Formula & Case & Functional & Remark & Harmonic vibrational frequency (intensity-weighted average) [cm⁻¹] & Vibrational wavenumber in the harmonic approximation with hydrogen exchanged for deuterium [cm⁻¹] \\
\hline
α-cristobalite SiO$_{2}$(101) surface with 4.9 single silanol groups per nm² & band of the umbrella of CH3 bonded to O (2 modes per cell) at the reacting site after the step O-Hf(OMe)3* + H2O → O-Hf(OH)(OMe)2* + MeOH (earlier: Hf(OMe)4 monomer binds at O-H and loses OMe as MeOH), supercell cross-section 1.6 nm² & r²SCAN+rVV10 & such values missed their lab check in r2SCAN+rVV10; the product may have lower forms & 1473 & 1096 \\